Q: What does r²SCAN+rVV10 give for a loss peak (mostly the O-H stretch of OH bonded to Al; the lower in wavenumber of 2 such) in the infrared difference spectrum (after less before, reacting groups only, field normal to the surface, 20 cm-1 line width) of the step Al-O-H* + HfCl4 → Al-O-HfCl3* + HCl (earlier: AlMe3 monomer binds at O-H and loses Me as CH4, then H2O replaces the grafted group's Me with OH, releasing CH4 (twice)) on α-cristobalite SiO2(101) with 4.9 single silanols per nm² (1.6 nm² cell) (remark: not checked against measurements; the product may have lower forms)?
A: The infrared (IR) absorption intensity lost per simulation cell, as for one line of the same height is 7.9 km/mol.